First-principles data

Task: estimate the DFT-HSE06 result for CoNi5Al2 (space group I4/mmm, No. 139) (remark: doubtful).
Answer: mean atomic volume 11 Å³ per atom

Task: estimate the DFT-r2SCAN result for Fe2S3 (space group R-3c).
Answer: mean atomic volume 14 Å³ per atom

Task: estimate the EAM (force field) result for Cu13Co2 (space group C2/m, No. 12).
Answer: mean atomic volume 12 Å³ per atom

Task: estimate the DFT-PBEsol result for MnAl (space group Pm-3m, No. 221) (+0.5% biaxial strain in the (110) plane).
Answer: mean atomic volume 12 Å³ per atom